Relaxed structures from a DFT study of the gas-phase protolysis RhCl(CO)2 + CH3CH2OH → Rh(CH3CH2O)(CO)2 + HCl

They can include metastable forms and fragments. Learned potentials proposed many of the starting structures.

The reactants' complex (4 C, 1 Cl, 6 H, 3 O and 1 Rh atoms, singlet), relaxed in ωB97X-D3(BJ):
15
pbc="F F F"
Rh 0.718 0.73 1.155
C 0.579 1.181 2.937
O 0.507 1.426 4.046
C -0.24 2.242 0.627
O -0.825 3.159 0.284
Cl 1.93 -1.182 1.654
C -1.021 -1.357 -0.922
H -1.859 -1.642 -1.578
H -0.477 -2.271 -0.636
H -1.428 -0.904 -0.005
C -0.11 -0.383 -1.645
H -0.633 0.55 -1.9
H 0.286 -0.814 -2.579
O 1.02 0.023 -0.839
H 1.553 -0.76 -0.599
